At the LAK on r2SCAN geometries level, an O atom (bonded to 3 In; 2.77 Å from the defect) at an O vacancy holding two H (charge +2; as one H on metal and a hydroxyl; the missing O was bonded to 2 In and 2 Zn; nearest metals Zn at 1.7 Å, Zn at 1.9 Å, In at 2.9 Å, In at 3.4 Å and Ga at 3.5 Å) in non-crystalline InGaZnO4 formed by cooling at 270 kelvin per picosecond (remark: such values missed their lab check; a learned potential made the glass; includes a lasting rearrangement of the glass) shows a ¹⁷O NMR quadrupolar coupling parameter C_Q of 6.18 MHz.
At the optB88-vdW//r2SCAN+rVV10 level, the reaction aniline → C6H6N* + H* (by C-H scission) on NiSi(010) without adsorbates, in the Pnma convention that takes b as the shortest axis (lateral cell area: 1.13 nm²) (remark: not checked against measurements; the slab has a lower form) shows a ΔE_rxn (separated reactants → adsorbed products) of -1.83 eV.